Calculated properties

The neutral titanium vacancy (site 3 of 4) in hafnium titanium nitride HfTi7N8 (space group Cmmm, orthorhombic) (32-site supercell, all Δμ = 0 relative to the elemental phases) was studied in r2SCAN+SOC, where its defect formation enthalpy ΔH_f equals 2.90 eV.
A neutral S vacancy in Pt3TeSSe4 (space group P3m1) (36-atom cell) was studied in r2SCAN+D3(BJ), where its density of states within about 0.4 eV of the Fermi energy equals 0.244 states/eV per atom.
Within r²SCAN, a neutral Sc vacancy (site 2 of 2) in ScAuOSe (space group P21) (32-atom cell) is found to have an average outward displacement of the defect's nearest neighbors of 0.200 Å and a maximum host-atom displacement of 1.397 Å.
the yttrium copper tin sulfide YCuSnS3 (space group Ama2, orthorhombic) was studied in MACE-MPA-0 (machine-learned potential), where its G_VRH equals 17.23 GPa, its E_Hill equals 44.60 GPa, its Poisson's ratio from the Hill-averaged bulk and shear moduli equals 0.294, its longitudinal wave velocity of the polycrystalline aggregate equals 3.601 km s⁻¹, its shear sound speed (polycrystalline) equals 1.944 km s⁻¹ and its Debye temperature from elastic constants equals 229.5 K.
Within HSE06, bromine replacing selenium (site 3 of 3) in titanium selenide Ti5Se8 (space group C2/m, monoclinic) (substitution level 1/16) is found to have a substitutional energy of 0.51 eV.
Within vdW-DF3-opt1, the tantalum vanadium germanide Ta4VGe3 (space group I4/mcm, tetragonal) is found to have a density of states within about 0.4 eV of the Fermi energy of 0.563 states/eV per atom.
The neutral cobalt vacancy in intermetallic CoPt4 (space group I4/mmm, tetragonal) (25-atom simulation cell, Co-rich chemical potentials) was studied in PBEsol, where its defect formation enthalpy ΔH_f equals 1.52 eV.
Within DD-r2SCANH, M-type lutetium tantalate is found to have a computed largest E_g near the Fermi energy of 6.650 eV and a computed HOMO-LUMO gap of 6.650 eV.
In experiments on SnO2 (P42/mnm), the band gap is 3.5 eV (n-type electrode). Within PBEsol, manganese replacing tin in pyrite-type tin dioxide (substitution level 1/16) is found to have a computed largest E_g near the Fermi energy of 0.937 eV and a computed HOMO-LUMO gap of 0.937 eV.
Within rVV10, a two-dimensional structure of Zr2Se3Te (space group Cm, monoclinic) (1 monolayer) is found to have a WF of 5.16 eV.
Within optB88-vdW, a sheet of Ni2SeS3 is found to have an ionization potential (IP) of 5.35 eV.
The neutral aluminum vacancy (4-fold site) in barium magnesium aluminum silicide BaMgAl2Si (space group Imm2, orthorhombic) (25-site supercell) was studied in r²SCAN, where its density of states within about 0.4 eV of the Fermi energy equals 0.310 states/eV per atom.
The neutral nitrogen vacancy (3-fold site) in strontium magnesium tungsten nitride SrMg2WN4 (space group Pmn2_1, orthorhombic) (32-site supercell, all Δμ = 0 relative to the elemental phases) was studied in LDA (remark: doubtful: it includes the strain energy of another functional's geometry), where its defect formation enthalpy ΔH_f equals 4.72 eV.
Within PET-OMAD-S (machine-learned potential), Pb4Sn2Te5Se (space group C2/m, monoclinic) is found to have a heat of formation of -0.37 eV/atom.
Within PBEsol, the (100) facet of intermetallic LaAg4Al2 (space group I4/mmm, tetragonal) (film thickness 3.5 Å) is found to have a computed band gap of 0.00 eV.
Within HISS, NaC2O2 (space group P2_1/c, monoclinic) is found to have a computed largest E_g near the Fermi energy of 4.498 eV and a computed HOMO-LUMO gap of 4.498 eV.
Within PBEsol, a neutral native barium interstitial in matlockite-type BaFCl (24-site supercell, all Δμ = 0 relative to the elemental phases) is found to have a defect formation enthalpy ΔH_f of 5.64 eV.
Zinc replacing aluminum (site 1 of 2) in alpha′-aluminum hydride (substitution level 1/18) was studied in PBEsol (remark: doubtful: the moment doesn't fit the electron count, so bands are partly filled on this k-mesh), where its cell spin magnetic moment equals 0.778 Bohr magnetons and its max. atomic spin moment m_s equals 0.077 Bohr magnetons.
Within r²SCAN, a neutral Ir vacancy (site 2 of 3) in V2Ru3Ir3 (space group Pm) (32-atom cell) is found to have a density of states within about 0.4 eV of the Fermi energy of 0.923 states/eV per atom.
The (100) surface of K2LaReN4 (space group I-4) (12.1 Å film) was studied in PBEsol, where its surface formation energy equals 0.24 J/m².
Hg substituting for In (11-fold site) in ScAuIn5 (space group P4/mmm) (1 in 20) was studied in r2SCAN+rVV10, where its density of states within about 0.4 eV of the Fermi energy equals 0.401 states/eV per atom.
Within MACE-MPA-0 (machine-learned potential), Zr3Ti3GaBiSb (space group P-6, hexagonal) is found to have a V/N of 20.3 A^3/atom.
The (101) facet of intermetallic Ba9In4 (space group I4/m, tetragonal) (film thickness 10.8 Å) was studied in r²SCAN, where its WF equals 2.21 eV.
Platinum replacing copper in Cu2ZnGeTe4 (space group I-42m, tetragonal) (substitution level 1/10) was studied in MS-B86bl (remark: doubtful: it includes the strain energy of another functional's geometry), where its substitutional energy equals 0.43 eV.
Within r²SCAN, a neutral native nitrogen interstitial in Ba2ZnNAs (space group P2_1/m, monoclinic) (30-site supercell, all Δμ = 0 relative to the elemental phases) is found to have a defect formation enthalpy ΔH_f of 0.70 eV.
Within PET-OMat-S (machine-learned potential), intermetallic Pt3NiAl5 (space group P3m1, trigonal) is found to have a heat of formation of -0.74 eV/atom.
Within HSE06, the (001) facet of intermetallic LaRh4In6 (space group I-42m, tetragonal) (film thickness 14.9 Å) is found to have a density of states within about 0.2 eV of the Fermi energy of 0.400 states/eV per atom.
Within HISS, Ag substituting for Rh in BaRh2In9 (space group P6/mmm) (1 in 4) is found to have a density of states within about 0.4 eV of the Fermi energy of 0.288 states/eV per atom.
Within MGGAC, a (11-20) film of LiZrSe2 (about 11 Å thick) is found to have a density of states within about 0.2 eV of the Fermi energy of 0.323 states/eV per atom.
N substituting for O in YbBi2O4I (space group P4/mmm) (1 in 16) was studied in PBEsol (remark: doubtful: two programs disagree under PBEsol), where its density of states within about 0.4 eV of the Fermi energy equals 1.830 states/eV per atom.
NbMoSn4 (space group I4/mcm) was studied in LAK, where its density of states within about 0.4 eV of the Fermi energy equals 0.583 states/eV per atom.
The (11-20) facet of HfNbCN (space group P3m1, trigonal) (film thickness 6.2 Å) was studied in PBEsol, where its surface formation energy equals 3.21 J/m².